DFT results

## HfAgZn (P4/nmm), neutral Hf_i, 24-atom simulation cell
r2SCAN results
density of states within about 0.4 eV of the Fermi energy: 0.471 states/eV per atom

## InGaAl2B2Sb6 (P1)
PBEsol results
V/N: 25.7 A^3/atom

## TaCoAl5 (P4/mmm), Ru_Co, 1-in-4 replacement
HSE06 results
energy of substitution: -1.15 eV

## WMo3Se4Te4 (Pmm2)
PBEsol+DMFT results
long-time d-shell moment in the paramagnet (maximum over sites): 0.024 Bohr magnetons
largest unscreened (instantaneous) d-shell local moment: 1.772 Bohr magnetons

## Ti4SnPN2 (P-6m2), Nb_Ti (site 2 of 2), 1-in-16 replacement
r2SCAN results
unit-cell parameter a: 3.148 Å
length of lattice vector c: 12.43 Å
average of the 3 shortest interatomic distances from the doping site: 2.190 Å
volume change per atom: 0.603 %

## Ga3AlBAs5 (Cm), Sn_Ga (site 2 of 3), 1-in-15 replacement
r2SCAN results
energy of substitution: 1.73 eV

## VTaC2 (100) surface (C2/m), 6.5-Å-thick slab
PBEsol results
computed band gap Eg: 0.00 eV

## L12 Pt3In (Pm-3m), Ga_Pt, 1-in-24 replacement
PBEsol results
density of states within about 0.4 eV of the Fermi energy: 0.557 states/eV per atom

## cubic Laves phase NbCr2, Sb_Cr, 1-in-16 replacement
r2SCAN results
unit-cell parameter a: 6.974 Å
average of the 6 shortest interatomic distances from the doping site: 2.614 Å
volume change per atom: 2.617 %

## CdHg2ZnS4 (P3m1), Sb_Cd, 1-in-4 replacement
r2SCAN results
energy of substitution: 3.06 eV

## Sc3RuAg2 (110) surface (P4/mmm), 9.2-Å-thick slab
TASK results
WF: 3.27 eV

## Co5Cu2 (100) surface (Immm), 4.9-Å-thick slab
r2SCAN results
⟨dNN⟩: 2.357 Å
slab thickness d between the centres of the outermost atoms: 3.820 Å
closest atom–atom distance: 2.321 Å